tetragonal HfTiCN (P4mm), substitutional O on the C site (site 1 of 3), 1 in every 12 substituted
functional: DFT-PBEsol
substitution energy: -3.69 eV

orthorhombic ZnAg₅CuO₈ (Immm)
functional: PBEsol+DMFT
largest lasting moment of a d shell in the paramagnet: 0.000 μB
largest instantaneous moment of a d shell: 0.338 μB
mass enhancement of the quasiparticles: 1.000

tetragonal Mo₂TaTi (P4/mmm), substitutional vanadium on the Ta site, 1 in every 8 substituted
functional: DFT-HSE06
substitution energy: 0.15 eV

orthorhombic Zn₃MgSi₂O₈ (Imm2), substitutional Au on the Mg site, 1 in every 4 substituted
functional: DFT-r2SCAN
net spin moment of the cell: 1 μB
largest spin moment on one atom: 0.312 μB

tetragonal Al₄GaInCdLa (P4mm)
functional: BEEF-vdW
volume: 22.6 Å³ per atom

monoclinic Zn₂SiF₈ (C2/m), (010) surface plane, 9.7 Å thin film
functional: mBEEF
theoretical band gap: 4.48 eV

monoclinic Cu₆Ba₃Si₂Ge (C2/m)
functional: DFT-r2SCAN
density of states within about 0.4 eV of the Fermi level: 0.390 states/eV per atom
energy of mixing from BaCu2Si and BaCu2Ge in the R-3m structure: 0.649 meV/atom

orthorhombic IrZrP (Pnma), substitutional B on the P site, 1 in every 8 substituted
functional: MACE-MPA-0 (machine-learned potential)
substitution energy: 1.09 eV